Compound  Space group  Functional  Result
Y6NiSb2  P-62m  r²SCAN+rVV10  yttrium 4d density of states at the Fermi energy per eV per yttrium atom 0.68; nickel 3d density of states at the Fermi energy per eV per nickel atom 0.24; antimony 5s density of states at the Fermi energy per eV per antimony atom 0.010; antimony 5p density of states at the Fermi energy per eV per antimony atom 0.083
tetragonal LaPd₂AlSn  P4/nmm, #129  r2SCAN  lanthanum 5d density of states at the Fermi energy per eV per lanthanum atom 0.89; lanthanum 4f density of states at the Fermi energy per eV per lanthanum atom 0.083; palladium 4d density of states at the Fermi energy per eV per palladium atom 0.22; aluminum 3p density of states at the Fermi energy per eV per aluminum atom 0.83; tin 5s density of states at the Fermi energy per eV per tin atom 0.065; tin 5p density of states at the Fermi energy per eV per tin atom 0.36
orthorhombic Zr₃NbC₄  Cmmm, #65  r2SCAN  zirconium 4d density of states at the Fermi energy per eV per zirconium atom 0.19; niobium 4d density of states at the Fermi energy per eV per niobium atom 0.36; carbon 2p density of states at the Fermi energy per eV per carbon atom 0.16
monoclinic Fe₃CoGa  Cm, #8  r2SCAN  iron 3d density of states at the Fermi energy per eV per iron atom 0.45; cobalt 3d density of states at the Fermi energy per eV per cobalt atom 0.35; gallium 4s density of states at the Fermi energy per eV per gallium atom 0.045; gallium 4p density of states at the Fermi energy per eV per gallium atom 0.23
hexagonal Y₇Ni₃  P6₃mc, #186  r2SCAN  yttrium 4d density of states at the Fermi energy per eV per yttrium atom 1.26; nickel 3d density of states at the Fermi energy per eV per nickel atom 0.41
tetragonal BaIn₂Bi  P4/mmm, #123  r²SCAN+rVV10  barium 5d density of states at the Fermi energy per eV per barium atom 0.39; indium 5s density of states at the Fermi energy per eV per indium atom 0.099; indium 5p density of states at the Fermi energy per eV per indium atom 0.43; bismuth 6s density of states at the Fermi energy per eV per bismuth atom 0.030; bismuth 6p density of states at the Fermi energy per eV per bismuth atom 0.38
monoclinic Fe₂Pt₂Cu₃  C2/m, #12  r2SCAN  iron 3d density of states at the Fermi energy per eV per iron atom 0.65; platinum 5d density of states at the Fermi energy per eV per platinum atom 0.33; copper 3d density of states at the Fermi energy per eV per copper atom 0.12
trigonal HfZrN  P3m1, #156  r2SCAN  hafnium 5d density of states at the Fermi energy per eV per hafnium atom 0.93; zirconium 4d density of states at the Fermi energy per eV per zirconium atom 1.08; nitrogen 2p density of states at the Fermi energy per eV per nitrogen atom 0.15